| Formula | Symmetry | System | Theory | Remark | Largest shift of a host atom [Å] |
|---|---|---|---|---|---|
| hafnium zirconium palladium silicide Hf2ZrPd4Si4 | C2/m, No. 12 | neutral Pd interstitial, 33-atom cell | DFT (r2SCAN) | - | 0.504 |
| intermetallic MgIn4Ga4 | I4/mmm, No. 139 | neutral H interstitial, 27-atom cell | DFT (r2SCAN) | - | 0.147 |
| Ga2Al3P5 | I-4m2 | neutral O interstitial, 50-atom cell | hybrid DFT (HSE06) | - | 0.444 |
| yttrium cobalt iodide Y6CoI10 | P-1, No. 2 | neutral Li interstitial, 34-atom cell | DFT (r2SCAN) | - | 0.121 |
| intermetallic Mg3Ga | P-6m2, No. 187 | neutral Mg interstitial, 48-atom cell | DFT (PBEsol) | - | 2.748 |
| lanthanum ruthenium germanide LaRuGe | P4/nmm, No. 129 | neutral H interstitial, 24-atom cell | DFT (r2SCAN) | - | 0.100 |
| cadmium tin oxide Cd2SnO4 | Pbam, No. 55 | neutral Al interstitial, 28-atom cell | DFT (r2SCAN) | - | 1.067 |
| cadmium mercury telluride CdHg6Te7 | R3m, No. 160 | neutral Hg interstitial, 42-atom cell | DFT (PBEsol) | - | 0.341 |
| TlCdAsBr6 | P312 | neutral Br interstitial, 27-atom cell | DFT (PBEsol) | - | 3.144 |
| In7NP3As3 | Imm2, No. 44 | neutral P interstitial, 28-atom cell | DFT (PBEsol) | - | 1.341 |
| ordered TaMoS2.5Se1.5 | P3m1, No. 156 | neutral S-on-Se antisite defect (site 2 of 3), 48-atom cell | r2SCAN+D3(BJ) | doubtful: the cells may differ in a second way, such as a distortion that only some of them made, so their differences needn't come from the stated change | 0.063 |
| zinc chromium gallium selenide Zn2Cr3GaSe8 | R-3m, No. 166 | neutral Ga interstitial, 28-atom cell | DFT (r2SCAN) | not the ground state | 0.251 |
| intermetallic Ta3Mo2 | I4/mmm, No. 139 | neutral H interstitial, 25-atom cell | DFT (r2SCAN) | - | 0.054 |
| YGa4Al | Pmma | neutral Al interstitial, 48-atom cell | DFT (PBEsol) | - | 0.768 |
| MoAcGeO6 | P312, No. 149 | neutral Ge interstitial, 27-atom cell | DFT (PBEsol) | doubtful | 0.612 |
| Y4C2Te | P2_1/m, No. 11 | neutral Y-site vacancy (14-fold site), 28-atom cell | DFT (r2SCAN) | - | 0.260 |
| scandium nickel aluminum oxide ScNiAlO4 | Imma, No. 74 | neutral O-site vacancy (2-fold site), 28-atom cell | DFT (r2SCAN) | not the ground state | 0.083 |
| NiCO3 | R-3c, No. 167 | neutral O interstitial, 40-atom cell | DFT (r2SCAN) | not the ground state | 0.711 |
| lanthanum gold oxide LaAuO3 | P2_1/m, No. 11 | neutral O-site vacancy (4-fold site), 30-atom cell | hybrid DFT (HSE06) | - | 0.340 |
| ordered In0.2Al0.8As0.8Sb0.2 | R3m, No. 160 | neutral Cu interstitial, 40-atom cell | DFT (r2SCAN) | - | 0.107 |
| ordered Mg0.25Cd0.125Zn0.625O | R3m, No. 160 | neutral Cd interstitial, 48-atom cell | hybrid DFT (HSE06) | - | 2.105 |
| Ba3As2P | P-62m | neutral O interstitial, 36-atom cell | DFT (r2SCAN) | - | 0.231 |
| ordered PtSSe0.8Te0.2 | P3m1, No. 156 | neutral O interstitial, 45-atom cell | r2SCAN+D3(BJ) | - | 0.303 |
| gold bismuth antimonide Au3Bi5Sb | P31m, No. 157 | neutral B interstitial, 27-atom cell | DFT (PBEsol) | - | 0.866 |